Simulation summary

1. monoclinic RuAg2F8 (C2/m): r2SCAN meta-GGA Bader volume averaged over Ag sites 17.6 Å^3, Bader volume averaged over Ru sites 9.4 Å^3, Bader volume averaged over F sites 14.7 Å^3
2. Er(IO$_3$)$_3$ (P2$_1$/c, No. 14): r2SCAN meta-GGA Bader volume averaged over Er sites 12.5 Å^3, Bader volume averaged over I sites 16.4 Å^3, Bader volume averaged over O sites 15.0 Å^3